First-principles data

| crystal | symmetry | system | method | result |
|---|---|---|---|---|
| orthorhombic InRbSe | Cmcm | +1% uniaxial strain parallel to [010] | DFT (r2SCAN) | longest Rb bond length in the first coordination shell 4.399 Å; ⟨ε_⊥⟩ -0.169 % |
| monoclinic AsAuKRb | P21/m | biaxially strained by -0.75% in the (010) plane | DFT (r2SCAN) | longest Rb bond length in the first coordination shell 4.273 Å; (010) out-of-plane strain 0.772 % |